Calculated properties

Q: What does PBEsol+DMFT give for an atomically thin sheet of PtTe6V2 in C2/m (2-layer)?
A: The long-time d-shell moment in the paramagnet (maximum over sites) is 1.539 μB, the max. instantaneous d moment is 2.329 μB and the quasiparticle mass enhancement is 2.595.

Task: estimate the PBEsol+DMFT result for Cr2Hf3Ir2Ti in I4mm.
Answer: long-time d-shell moment in the paramagnet (maximum over sites) 0.842 μB, max. instantaneous d moment 2.156 μB and quasiparticle mass enhancement 1.526

Task: estimate the PBEsol+DMFT result for the Co_{Ni} defect in AlGeNi in F-43m (1 out of 8).
Answer: long-time d-shell moment in the paramagnet (maximum over sites) 0.117 μB and max. instantaneous d moment 1.318 μB

Q: What does PBEsol+DMFT give for Al3CoCuRh(010) surface in Amm2 (slab thickness = 6.2 Å)?
A: The long-time d-shell moment in the paramagnet (maximum over sites) is 0.253 μB, the max. instantaneous d moment is 1.370 μB and the quasiparticle mass enhancement is 1.284.

Task: estimate the PBEsol+DMFT result for the S_{O} defect (next to 2 Cr, 1 Sc and 1 Zn) in CrO4ScZn in Imma (1 out of 16).
Answer: long-time d-shell moment in the paramagnet (maximum over sites) 2.908 μB and max. instantaneous d moment 3.074 μB

Q: What does PBEsol+DMFT give for the Sb_{Ti} defect in O8SiTiZr2 in Cmm2 (1 out of 4)?
A: The long-time d-shell moment in the paramagnet (maximum over sites) is 0.875 μB and the max. instantaneous d moment is 1.351 μB.

Q: What does PBEsol+DMFT give for FeKMo2O8 in P-3m1?
A: The long-time d-shell moment in the paramagnet (maximum over sites) is 4.655 μB and the max. instantaneous d moment is 4.690 μB.

Q: What does PBEsol+DMFT give for the Ta_{Co} defect in L21 Co2MnSi (1 out of 16)?
A: The long-time d-shell moment in the paramagnet (maximum over sites) is 3.263 μB and the max. instantaneous d moment is 3.471 μB.

Task: estimate the PBEsol+DMFT result for V substituting for Mg in MgO in Fm-3m (1 in 27).
Answer: long-time d-shell moment in the paramagnet (maximum over sites) 2.920 μB and max. instantaneous d moment 2.991 μB

Task: estimate the PBEsol+DMFT result for Zn substituting for Sn in Ti3Sn in Pm-3m (25% Zn).
Answer: long-time d-shell moment in the paramagnet (maximum over sites) 0.305 μB and max. instantaneous d moment 1.704 μB

Task: estimate the PBEsol+DMFT result for the Si_{Al} defect (next to 6 Al and 8 Cu) in Al4CoCu3 in P4/mmm (1 out of 16).
Answer: long-time d-shell moment in the paramagnet (maximum over sites) 0.242 μB and max. instantaneous d moment 1.298 μB

Task: estimate the PBEsol+DMFT result for AlGeMn in Pnma.
Answer: long-time d-shell moment in the paramagnet (maximum over sites) 0.117 μB and max. instantaneous d moment 1.814 μB

Q: What does PBEsol+DMFT give for CaF5Pd in C2/c?
A: The long-time d-shell moment in the paramagnet (maximum over sites) is 0.880 μB and the max. instantaneous d moment is 1.153 μB.

Task: estimate the PBEsol+DMFT result for the Ta_{Nb} defect in AlFeMnNb in F-43m (1 out of 8).
Answer: long-time d-shell moment in the paramagnet (maximum over sites) 1.380 μB and max. instantaneous d moment 2.324 μB

Task: estimate the PBEsol+DMFT result for a (101) thin film of Hf3PdRu2 (approximately 12 Å thick, {310} in cubic notation).
Answer: long-time d-shell moment in the paramagnet (maximum over sites) 0.084 μB, max. instantaneous d moment 1.473 μB and quasiparticle mass enhancement 1.041

Q: What does PBEsol+DMFT give for AuCMn2(11-20) surface in R-3m (slab thickness = 5.8 Å)?
A: The long-time d-shell moment in the paramagnet (maximum over sites) is 3.160 μB and the max. instantaneous d moment is 3.401 μB.

Task: estimate the PBEsol+DMFT result for the (001) surface of TiNiP in Pnma (3.4 Å film).
Answer: long-time d-shell moment in the paramagnet (maximum over sites) 0.431 μB, max. instantaneous d moment 1.688 μB and quasiparticle mass enhancement 1.443

Task: estimate the PBEsol+DMFT result for the neutral Ag_{Pt} defect (site 3 of 4) in AgPt9V2 in P4/mmm (24-atom simulation cell).
Answer: long-time d-shell moment in the paramagnet (maximum over sites) 1.053 μB and max. instantaneous d moment 2.095 μB

Q: What does PBEsol+DMFT give for Ag3MoS4 in Fmm2?
A: The long-time d-shell moment in the paramagnet (maximum over sites) is 0.501 μB, the max. instantaneous d moment is 1.814 μB and the quasiparticle mass enhancement is 1.325.

Q: What does PBEsol+DMFT give for CoIr2Ni in I4/mmm?
A: The long-time d-shell moment in the paramagnet (maximum over sites) is 0.502 μB and the max. instantaneous d moment is 1.566 μB.

Task: estimate the PBEsol+DMFT result for the N_{O} defect (next to 2 Hf and 1 Mn) in HfMnO4 in P2/c (1 out of 16) (remark: not the ground state).
Answer: long-time d-shell moment in the paramagnet (maximum over sites) 2.941 μB and max. instantaneous d moment 3.136 μB

Q: What does PBEsol+DMFT give for the Ga_{Ge} defect in GeSi3VW in P4mm (1 out of 4)?
A: The long-time d-shell moment in the paramagnet (maximum over sites) is 0.166 μB and the max. instantaneous d moment is 1.827 μB.

Q: What does PBEsol+DMFT give for AlCoY2 in P4/mmm?
A: The long-time d-shell moment in the paramagnet (maximum over sites) is 0.600 μB and the max. instantaneous d moment is 1.543 μB.

Task: estimate the PBEsol+DMFT result for the Os_{Fe} defect in epsilon-FeSi (1 out of 16).
Answer: long-time d-shell moment in the paramagnet (maximum over sites) 0.312 μB and max. instantaneous d moment 1.623 μB